| Formula | Space group | System | Theory | Remark | Result |
|---|---|---|---|---|---|
| PbTa$_{2}$O$_{6}$ | P4/mmm | - | HSE | - | computed smallest valence-to-conduction band gap at the same k-point 3.930 eV |
| Na$_{2}$HgSiS$_{4}$ | I$\bar{4}$2m | -4.5% uniaxial strain along [110], other dimensions held | r²SCAN | without LO-TO splitting | highest-frequency Γ mode without LO–TO splitting 552 cm-1 |